Compound; Theory; Remark; Rate per path of descending the step by a hop (25 °C) [s⁻¹]; Rate per path of descending the step by a hop (100 °C) [s⁻¹]; Rate per path of descending the step by a hop (250 °C) [s⁻¹]; Rate per path of descending the step by a hop (400 °C) [s⁻¹]
a single Cu adatom at a close-packed step, with Ti in every second site of its edge, of Cu(100); transition-state theory on r2SCAN+rVV10 with PBEsol's prefactor; "this method missed its lab check on barriers; the added element's arrangement is assumed"; 11; 2300; 1.1e+06; 3.2e+07
W/W(110), single adatom at a close-packed step; transition-state theory on RPBE with r2SCAN+rVV10's prefactor; the same calculation in r2SCAN+rVV10 missed its lab check on barriers; 1.7e-23; 2.1e-16; 2.6e-08; 0.00078
single Ru adatom at a type-A step edge (square microfacet) of Ru(0001) with every third edge atom replaced by Ti; transition-state theory on RPBE with PBEsol's prefactor; "the same calculation in r2SCAN+rVV10 missed its lab check on barriers; the adatom is metastable, as it's lower once it enters or rearranges the surface; the added element's arrangement is assumed"; 2.1e-05; 0.061; 540; 83000
lone iridium adatom at an A step on Ir(111) whose edge has silver in every second site; transition-state theory on r2SCAN+rVV10; "this method missed its lab check on barriers; the adatom is metastable, as it's lower once it enters or rearranges the surface; the added element's arrangement is assumed"; 2.9e-13; 3e-08; 0.016; 24
single Ru adatom at an A step (with a square microfacet) of fcc Co(111); transition-state theory on RPBE; the same calculation in r2SCAN+rVV10 missed its lab check on barriers; 0.11; 49; 53000; 2.6e+06
isolated W atom adsorbed at the B-type ledge of Rh(111) (triangular microfacet geometry); transition-state theory on PBEsol; "the same calculation in r2SCAN+rVV10 missed its lab check on barriers; the adatom is metastable, as it's lower once it enters or rearranges the surface"; 0.00026; 0.44; 2100; 230000
a single Cu adatom at a B step (with a triangular microfacet) of Pt(111); transition-state theory on PBEsol; the same calculation in r2SCAN+rVV10 missed its lab check on barriers; 17000; 770000; 5.9e+07; 6.5e+08